Task: estimate the ωB97M-V/C-PCM//B3LYP-D4 result for the aqueous cleavage of the Si-O bond of Si(OSi(OH)3)F2-OSi(OH)3 (a cluster model of SiO2) by F⁻ (3 further explicit waters, etchant at 1 mol/L, associative path) (remark: this method missed its lab check; in ωB97M-V/SMD it lies below a neighboring minimum, so is no barrier from that side).
Answer: Gibbs free energy of the fourth transition state (H transfer) relative to the separated reactants at 25 °C 17.5 kJ/mol and Gibbs free energy at 25 °C of the fifth transition structure (breaking Si–O bond) referenced to the infinitely separated reactants 12.8 kJ/mol

Q: What does r²SCAN on PBEsol geometries give for a random distribution of carbon vacancies in titanium(IV) carbide [Fm3̄m] (12.0 per 100 lattice sites, or 24% of the C sites)?
A: The N(E_F) is 0.36 states/(eV atom).

Q: What does r²SCAN+rVV10 give for a 2-atom W cluster on the hydroxylated α-Al₂O₃(0001) surface (bridging OH density 15.3 nm⁻²) (remark: this method missed its lab check; reactions weren't searched for, so a lower one may exist)?
A: The energy of a surface-bond-breaking form relative to the ground-state intact form is -1.53 eV.

Q: What does B3LYP-D4/C-PCM with 12 explicit outer waters give for [Ru(C₂H₃N₃)₂(H₂O)₄]³⁺(aq) (octahedral, doublet, ligand bound by 2 ring N, protonated at ring N ×2; ligand, in any protonation state: 1,2,4-triazole)?
A: The mean Ru–N_ring bond distance is 2.024 Å, the ⟨r(Ru–OH2)⟩ is 2.080 Å, the hydrogen-bond number N_HB (donor: solute, acceptor: outer waters) is 9 and the total number of HBs accepted from the outer solvating waters is 2.